HISS run on ordered PtS₀.₇₅Se₁.₂₅ (No. 8), 2D sheet, 2-layer-thick film finished: computed smallest direct gap = 1.800 eV